Calculated properties

[DFT (r2SCAN)] orthorhombic ScMg2AgS4 (space group Cmmm, orthorhombic): volume = 18.6 Å³/atom